Simulation summary

- trigonal Zr2Ni3AgAl2 (space group No. 156): r²SCAN plasma frequency 3.26 eV, rms Fermi velocity 4.50 ×10⁵ m/s, resistivity times mean free path 21.9 ×10⁻¹⁶ Ω m², lowest plasma frequency 1.59 eV, highest plasma frequency 3.83 eV, resistivity times mean free path along best axis 16.2 ×10⁻¹⁶ Ω m²
- rock-salt NdS: r²SCAN plasma frequency 6.77 eV, rms Fermi velocity 9.58 ×10⁵ m/s, resistivity times mean free path 10.8 ×10⁻¹⁶ Ω m²
- orthorhombic Ce3PuO7 (space group No. 63): r2SCAN+U plasma frequency 0.32 eV, rms Fermi velocity 0.21 ×10⁵ m/s, resistivity times mean free path 114 ×10⁻¹⁶ Ω m², lowest plasma frequency 0.21 eV, highest plasma frequency 0.44 eV, resistivity times mean free path along best axis 57.7 ×10⁻¹⁶ Ω m²
- monoclinic Fe3Ni2Rh2 (space group No. 12): r²SCAN plasma frequency 4.70 eV, rms Fermi velocity 3.78 ×10⁵ m/s, resistivity times mean free path 11.1 ×10⁻¹⁶ Ω m², lowest plasma frequency 4.07 eV, highest plasma frequency 5.25 eV, resistivity times mean free path along best axis 9.28 ×10⁻¹⁶ Ω m²